First-principles data

Q: What does r2SCAN give for neutral Sr(Rh) (site 3 of 3) in tetragonal Rh4YSr2Sb3 [P-4m2, tetragonal] (30 atoms per supercell) (remark: doubtful: the average over energy may be far from the value at the Fermi level itself, and can even change the other way)?
A: The DOS near EF (about ±0.4 eV) is 0.551 states/eV per atom.

Task: estimate the LDA result for rhombohedral Ca4N2ClI (11-20) [R-3m, rhombohedral] (film thickness 5.5 Å).
Answer: conduction band minimum below the vacuum level 2.13 eV

Task: estimate the r2SCAN result for a neutral Cu-on-Mo antisite in MoCu2Al6 [P-3m1] (36-atom cell).
Answer: average outward breathing displacement of the defect's nearest neighbours -0.064 Å and maximum host-atom displacement 0.122 Å

Task: estimate the r²SCAN-L result for Fe substituting for Ir (5-fold site) in Ir5Ge7 [I4mm] (1 in 15).
Answer: DOS near EF (about ±0.4 eV) 0.416 states/eV per atom